Calculated properties

[PBEsol] AuPd3In2 [Amm2, orthorhombic], fixed AuAg3In2 cell: electronic DOS in a window of about ±0.2 eV centered on the Fermi energy = 0.441 states/eV per atom, direction-averaged ωp = 5.902 eV, ⟨ρλ⟩ (orientational average) = 10.96 10⁻¹⁶ Ω m²
[HSEsol] WPd2 [Immm, orthorhombic], +1% biaxial strain parallel to (001): electronic DOS in a window of about ±0.2 eV centered on the Fermi energy = 0.406 states/eV per atom, mean magnitude of the group velocity on the Fermi surface = 6.767 10⁵ m/s, E_strain = 5.029 meV per atom, avg. in-plane stress (+ = tension) = 5.477 GPa
[r2SCAN] Hg4SiGe3 [R3m]: electronic DOS in a window of about ±0.2 eV centered on the Fermi energy = 0.423 states/eV per atom
[HISS] Ta2Si [I4/mcm, tetragonal], uniaxial [100] strain of +2.4%, laterally clamped: electronic DOS in a window of about ±0.2 eV centered on the Fermi energy = 0.345 states/eV per atom, E_strain = 10.21 meV per atom, uniaxial stress (+ tensile, − compressive) = 8.585 GPa